Simulation summary

4H-SiC (#186), Cu_Si defect, 4H, hexagonal Si site, charge state -2, 1 unpaired electron | r²SCAN (remark: rough, as its electronic state depends on the k-points; sensitive to a small gap between the defect's levels) | on-site force constant of Cu (softest direction): 8.6 eV/Å² | on-site force constant of Cu (intermediate direction): 11.2 eV/Å² | on-site force constant of Cu (stiffest direction): 11.9 eV/Å²
BN (F-43m), Cu on B's site, charge -1, 1 unpaired electron | r²SCAN (remark: rough, as its electronic state depends on the k-points; the force constants are rough) | on-site force constant of Cu (softest direction): 18.7 eV/Å² | on-site force constant of Cu (intermediate direction): 30.8 eV/Å² | on-site force constant of Cu (stiffest direction): 30.9 eV/Å²